First-principles data

crystal, space group, case, method, remark, result
"(OH + H)/GaAs(110) at full coverage (one OH atop each surface Ga, one H atop each surface As)", -, "band of the Ga-O stretch of O bonded to Ga and Mo (mixed with the skeletal bend at Mo bonded to Cl and three O; one mode per cell) at the reacting site after the step O-H* + MoO2Cl2 → O-MoO2Cl* + HCl, simulation cell of 1.4 nm²", DFT-PBEsol, the product may have lower forms, ν̃_harm 348 cm-1
amorphous SiO₂ with 4.1 OH/nm², -, "band of the bend of OH bonded to Si (the lower in wavenumber of 2 such; 3 modes per cell) at the reacting site before the step O-H* + O-Ru(C5H5)* → (O)2Ru* + CpH (earlier: RuCp2 binds at O-H and loses Cp as CpH), simulation cell of 1.5 nm²", rev-vdW-DF2, "such values missed their lab check in r2SCAN+rVV10; one small patch, and a learned potential made the glass", harmonic band position averaged over modes with intensities as weights 840 cm-1
"Ir(111), with a quarter layer of O in fcc hollows (2×2)", -, "band of the bend of CH bonded to two C and Ru (mixed with the C-C stretch of CH bonded to two C and Ru; the highest in wavenumber of 7 such; 3 modes per cell) at the reacting site after the step RuCp2 → C10H9Ru* + H* (RuCp2 dissociates at a C-H bond of a ring), simulation cell of 1.0 nm²", DFT-PBEsol, such values missed their lab check in r2SCAN+rVV10; the product may have lower forms, harmonic band position averaged over modes with intensities as weights 1386 cm-1
monoclinic HfO₂, P2₁/c, "complex formed by a S substitutional on O and a Ca substitutional on Hf, charge +4, at a 3-fold site of O, C1 symmetry, local vibrational mode: the 3rd highest of 3", DFT (r2SCAN), "its lab check passed, but had no case like this; the structure may be metastable in r2SCAN; may lie within the host's longitudinal optical band", ν_harm 850 cm-1; harmonic vibrational wavenumber after ³²S → ³⁴S isotopic substitution at the S atom of the defect 842 cm-1
amorphous InGaZnO₄ with 6.9 OH/nm², -, "band of the O-H stretch of weakly hydrogen-bonded OH bonded to Ga (one mode per cell) at the reacting site before the step O-GaMe2* + H2O → O-GaMe(OH)* + CH4 (earlier: GaMe3 binds at O-H and loses Me as CH4), simulation cell of 1.2 nm²", DFT-PBEsol, "such values missed their lab check in r2SCAN+rVV10; one small patch, and a learned potential made the glass; noisy force constants", ν̃_harm 3481 cm-1
β-Si3N4(0001) with 6.0 NH2 and 6.0 NH per nm², -, "band of the C-C stretch of CH3 bonded to C (mixed with the rock of CH3 bonded to C; skeletal bend at C bonded to three C and N; the highest in wavenumber of 3 such; 4 modes per cell) at the reacting site after the step N-H* + Mo(NtBu)2(NMe2)2 → N-Mo(NtBu)2(NMe2)* + HNMe2, 1.5 nm² cell", DFT-PBEsol, such values missed their lab check in r2SCAN+rVV10; the product may have lower forms, harmonic band position averaged over modes with intensities as weights 1194 cm-1
otherwise H-terminated Si(110), -, "band of the antisymmetric deformation of SnH3 bonded to Si (2 modes per cell) at the reacting site after the step SnH4(g) → SnH3* + H* (at two bonded surface atoms (bare Si and bare Si)), simulation cell of 1.3 nm²", rev-vdW-DF2, the product may have lower forms, harmonic band position averaged over modes with intensities as weights 688 cm-1
GaN, -, "complex formed by a Be interstitial and an In substitutional on Ga, charge +2, Cs symmetry, local vibrational mode: the 2nd highest of 5", RPBE at r2SCAN's lattice, -, ν_harm 828 cm-1
"Ge(100)-(2×1):H,SH (one of each per dimer, SH at the same end of every dimer in a row)", -, "band of the antisymmetric C-H stretch of CH3 bonded to N (the higher in wavenumber of 2 such; 3 modes per cell) at the reacting site after the step S-H* + Hf(NMe2)4 → S-Hf(NMe2)3* + HNMe2, simulation cell of 1.3 nm²", rev-vdW-DF2, the product may have lower forms, harmonic band position averaged over modes with intensities as weights 3004 cm-1
surface-hydroxylated α-Al₂O₃(0001) with bridge-bonded OH at an areal density of 15.3 nm⁻², -, "band of the umbrella of CH3 bonded to Si (3 modes per cell) at the reacting site before the step O-SiMe3* + TiCl4 → O-TiCl3* + SiMe3Cl (earlier: SiMe3(NMe2) binds at O-H and loses NMe2 as HNMe2), simulation cell of 1.4 nm²", rev-vdW-DF2, such values missed their lab check in r2SCAN+rVV10, harmonic band position averaged over modes with intensities as weights 1217 cm-1
h-BN, P6₃/mmc, "complex formed by a B-site vacancy and a C substitutional on B, at the measured lattice, charge 0, Cs symmetry, local vibrational mode: the only one, mainly a stretch of N-C", RPBE, may lie within the host's longitudinal optical band, ν_harm 1547 cm-1
wurtzite AlN, P63mc, "Be on Al's site next to Si on Al's site, charge 0, C1 symmetry, local vibrational mode: the highest of 2, mostly of atoms other than the defect's Si and Be, in a phonon gap", RPBE at r2SCAN's lattice, "its lab check passed, but had no case like this", ν_harm 593 cm-1
hexagonal La₂O₃(0001) hydroxylated to 10.0 OH groups per nm², -, "gain peak (mostly the O-H stretch of weakly hydrogen-bonded OH bonded to Hf and two La) in the infrared difference spectrum (after less before, reacting groups only, field normal to the surface, 20 cm-1 line width) of the step O-HfCl3* + H2O → O-HfCl2(OH)* + HCl (earlier: HfCl4 binds at O-H and loses Cl as HCl), simulation cell of 1.2 nm²", r2SCAN+rVV10, such values missed their lab check in r2SCAN+rVV10; one of several forms of this termination; the product may have lower forms, ν̃_harm 3713 cm-1
2H-MoS₂, P6₃/mmc, "complex formed by a Se substitutional on S and an O substitutional on S, 2H polytype, at the measured lattice, charge 0, C1 symmetry, local vibrational mode: the 2nd highest of 4", RPBE, may lie within the host's longitudinal optical band, ν_harm 478 cm-1
"ZnS(110) (B3 structure) with a partially dissociated H₂S layer (1:1 with surface Zn, one-third present as SH + H)", -, "band of the less bonded S-H stretch of hydrogen-bonded SH2 bonded to Zn (one mode per cell) at the reacting site before the step S-H* + HfCl4 → S-HfCl3* + HCl, simulation cell of 1.2 nm²", rev-vdW-DF2, -, ν̃_harm 2329 cm-1
MgO, Fm-3m, "B on Mg's site next to Ga on Mg's site, charge +2, Cs symmetry, local vibrational mode: the highest of 4", DFT (r2SCAN), "its lab check passed, but had no case like this", ν_harm 1150 cm-1; ω_harm (defect B: ¹¹B → ¹⁰B) 1192 cm-1
2H-WSe₂, P6₃/mmc, "complex formed by an O substitutional on Se and a Cl substitutional on Se, 2H polytype, at the measured lattice, charge 0, Cs symmetry, local vibrational mode: the highest of 4, mainly a stretch of W-O", DFT (r2SCAN), -, ν_harm 511 cm-1; harmonic frequency calculated in the 72-atom host supercell with one k-point 511 cm-1; harmonic wavenumber after ¹⁶O → ¹⁸O isotopic substitution of the defect's oxygen 483 cm-1